r²SCAN+rVV10 run on rhombohedral LiPtSc₆I₁₂ (R3̄), (112̄0) surface plane finished: valence band maximum below the vacuum level = 4.56 eV
r2SCAN meta-GGA run on ScGaO3 (C2/m), (100) surface finished: valence band maximum below the vacuum level = 6.74 eV
r2SCAN meta-GGA run on monoclinic ordered CdGa₀.₅Al₀.₅AsS (P2₁), (100) surface plane finished: valence band maximum below the vacuum level = 5.39 eV
r²SCAN+rVV10 run on cubic Ca₂RuH₆ (Fm3̄m), (111) surface plane finished: valence band maximum below the vacuum level = 4.10 eV